compound & symmetry & case & functional & result \\
\hline
Sn$_{3}$MgO$_{4}$ & - & isolated sheet, in-plane strain: -0.75%, biaxial & PET-OMat-S+D3(BJ) (machine-learned potential) & energy relative to the unstrained cell 1.110 meV/atom; mean in-plane stress, positive in tension -0.646 N/m \\
WMoO$_{6}$ & I4/mmm & ε$_{biax}$ = +1.5% in the (100) plane, all other strains zero & DFT-PBEsol & energy relative to the unstrained cell 8.200 meV/atom; mean in-plane stress, positive in tension 6.798 GPa \\